DFT results

crystal  symmetry  system  theory  remark  result
hydroxyl-terminated monoclinic HfO2(-111) with 2.3 terminal and 2.3 bridged OH per nm²  -  band of the antisymmetric C-F stretch of CF bonded to C and two F (the lower in wavenumber of 2 such; one mode per cell) at the reacting site after the step OH* + CF3COOH → O2CCF3* + H2O, 1.3 nm² cell  r2SCAN+rVV10  the product may have lower forms  bond length averaged over the stretching bonds 1.348 Å; longitudinal interatomic force constant (Cartesian IFC) of the bond 23.6 eV/Å²
amorphous HfOF2  -  reaction Hf* + F* + Zn(C2H5)2(g) → Hf(C2H5)* + ZnF(C2H5)(g) at a top Hf atom (originally bonded to 6 F), 1.39 nm² cell  ωB97M-V//r2SCAN+rVV10  not checked against measurements; a state may be metastable; one site of one small amorphous model  ΔE_uptake of the ligand 1.08 eV
reaction RuCl2(CO)3* + AlCl3* → RuCl(CO)3* + AlCl4* on the Al/Ru-terminated RuAl(110) surface  -  -  optB88-vdW//rev-vdW-DF2  this method puts whole depositions too far uphill  ΔrE for separately adsorbed species -0.23 eV
amorphous indium gallium zinc oxide with an atomic ratio of In:Ga:Zn = 1:4:1  -  O atom (bonded to 2 In and 1 Ga; 3.80 Å from the defect) at interstitial H (charge +1; as a hydroxyl; nearest metals Ga at 2.3 Å, Ga at 2.4 Å, Zn at 2.5 Å, Zn at 2.6 Å and Ga at 3.1 Å)  LAK on r2SCAN geometries  such values missed their lab check; a learned potential made the glass  ¹⁷O QCC (C_Q) 5.12 MHz
reactant complex of the gas-phase reaction Ti(N(CH3)2)4 + SiH3NHSiH3 → Ti(N(SiH3)2)(N(CH3)2)3 + HN(CH3)2  -  singlet; second reactant: a molecular model of an imide bridge; surface modeled: silicon nitride  r2SCAN-D4//ωB97X-D3(BJ)  not checked against measurements  H(298 K) − ΣH(free reactants, 298 K) -29.1 kJ mol⁻¹
aqueous cleavage of the Si-O bond of Si(OH)2-O in the ring Si(OH)2O(SiH2O)3 (a cluster model of SiO2) by HF with H3PO4  -  3 further explicit waters, etchant at 1 mol/L, its parts already together, associative path  ωB97M-V/SMD//B3LYP-D4  this method missed its lab check; the change with temperature is unreliable  Gibbs energy of activation at 80 °C taken as the largest increase from the reactants or any preceding minimum 69.0 kJ mol⁻¹; base-10 logarithm of the per-bond Eyring rate in s⁻¹ at 80 °C and a pre-associated etchant concentration of 1 mol L⁻¹ 2.7; Gibbs energy of activation at 160 °C taken as the largest increase from the reactants or any preceding minimum 87.5 kJ mol⁻¹; base-10 logarithm of the per-bond Eyring rate in s⁻¹ at 160 °C and a pre-associated etchant concentration of 1 mol L⁻¹ 2.4
zinc-blende ZnS  -  W substitutional on Zn, in the growth that favours it most, with chemical potentials relative to the elements of 0 eV for W and -0.61 eV for Zn  r2SCAN with HSE06 band edges  the defect may not keep this charge in a larger cell; an unsure finite-size correction; not checked against measurements  defect formation energy ΔHD,q (q = +4, EF = EV) 0.46 eV
a-Si2N2O (1.7 NH2 nm⁻², 3.4 OH nm⁻², 3.4 NH nm⁻²)  -  etch step (*N)(*O)2Si(NH2) + HF(g) + HF(g) → (*N)(*O)SiF(NH2) + *OH + HF(g) (HF breaking the Si-O back bond, with a second HF as the proton's relay), at the Si that starts bonded to O at 1.63, O at 1.64, N at 1.71 and N at 1.72 Å, whose 1.63 Å bond breaks, 1.18 nm² cell  r2SCAN+rVV10  not checked against measurements; a better way to the gas may need less; its edge-sharing tetrahedra may be unusually reactive; one patch of a glass that a learned potential made; one site of one small amorphous model; the surface is metastable, as it has a lower form  desorption energy E_des of the volatile product 0.74 eV
CH3NCH2 on the Co/Si-terminated (110) surface of CoSi2  -  -  optB88-vdW//rev-vdW-DF2  the same calculation in rev-vdW-DF2 missed its lab check  adsorption energy E_ads (negative = bound) -1.98 eV; formation energy w.r.t. CH4(g) + NH3(g) + H2(g) 1.07 eV
HZO (HfZrO4)  Pc  Al–Al complex (Al(Hf)–Al(Zr)), polar orthorhombic phase, Hf and Zr in alternate (001) planes, charge -1, spin 1/2, about C1 symmetry, nucleus: Al with 6 O at 1.90 to 2.16 Å, part of the defect, 4.28 Å from the atom with the most spin  DD-PBE0 on HSE06 geometries  this charge is never the stable one  aluminum-27 nuclear quadrupole coupling eQV_zz/h 3.31 MHz; spin-up minus spin-down electron count in the atom's Voronoi cell 0.000 electrons
gaseous Ni(Me-amd)(SiH3)  -  Me-amd: N,N'-dimethylacetamidinate  ωB97M-V//ωB97X-D3(BJ)  -  multiplicity of the electronic ground state 3
reaction BH3* + F* → BH2* + HF* on Ir(211) precovered with 12.8 F per nm²  -  1.09 nm² cell  RPBE//rev-vdW-DF2  the layer rearranges into a higher form than its reference, and a lower one may exist; it binds differently on the clean surface; the clean surface's value is doubtful  ΔEa,app (covered − clean), with gas-phase reference states 2.65 eV